First-principles data

an N vacancy with added O near the interface of Si3N4 on Si(001), 0.3 Å into the amorphous Si3N4 from interface 1 / HSE06 (remark: one site in one model; the defect moves or rebonds away from this site; includes a wider rearrangement of the stack; its depth differs with its charge; not checked against measurements) / passivation reaction energy (negative if exothermic) exchanging atoms with O2 molecules (Fermi level at mid-gap of Si) -7.21 eV / passivation reaction energy (negative if exothermic) from H2O, releasing H2 (Fermi level at mid-gap of Si) -4.59 eV